DFT results

Compound; Case; Method; Remark; Result
Ir(hfac)(CO)2(ads) → Ir(CF3C(O)CC(CF3)O)(CO)2(ads) + H(ads) on Ir(211) bearing 5.5 CH3 per square nanometre; 1.82 nm² cell, hfac: hexafluoroacetylacetonate; harmonic transition-state theory on optB88-vdW//rev-vdW-DF2; "the same calculation in rev-vdW-DF2 missed its lab check on clean surfaces' barriers; may be too fast, as any rise to the separated fragments isn't counted"; "log10 of the forward rate constant in s⁻¹ at 200 °C 6.2; log10 of the forward rate constant in s⁻¹ at 300 °C 7.5; log10 of the forward rate constant in s⁻¹ at 400 °C 8.4; log10 of the reactive sticking probability at 300 °C, assuming no blocking by the layer 0.0"
cyclo[C(CH2CH3)CH2CH2CH2CH]* + * → cyclo[C(CH2CH3)CH2CH2CHCH]* + H* over Rh(100); -; harmonic transition-state theory on RPBE//rev-vdW-DF2; the reactant is unbound in this method, so this means little; "log10 of the forward rate constant in s⁻¹ at 200 °C 10.4; log10 of the forward rate constant in s⁻¹ at 300 °C 10.9; log10 of the forward rate constant in s⁻¹ at 400 °C 11.3"
reaction Sc(acac)3* → Sc(CH3C(O)CHC(CH2)O)(acac)2* + H* on Al/Sc-terminated Al3Sc(111) precovered with 3.4 C2H5 per nm²; 2.03 nm² cell, acac: acetylacetonate; harmonic transition-state theory on optB88-vdW//rev-vdW-DF2; "the same calculation in rev-vdW-DF2 missed its lab check on clean surfaces' barriers; the layer rearranges into a higher form than its reference, and a lower one may exist; may be too fast, as any rise to the separated fragments isn't counted"; "log10 of the forward rate constant in s⁻¹ at 200 °C 3.9; log10 of the forward rate constant in s⁻¹ at 300 °C 5.6; log10 of the forward rate constant in s⁻¹ at 400 °C 6.9"
reaction SiH3CH3* → CH3* + SiH3* on Si-terminated tetragonal MoSi2(112) precovered with 4.0 N(CH3)2 per nm²; supercell area of 1.24 nm²; harmonic transition-state theory on RPBE//rev-vdW-DF2; "the barrier may be too low, as DFT didn't follow the whole path; the reactant is unbound in this method, so this means little"; "log10 of the forward rate constant in s⁻¹ at 200 °C -10.2; log10 of the forward rate constant in s⁻¹ at 300 °C -6.1; log10 of the forward rate constant in s⁻¹ at 400 °C -3.3"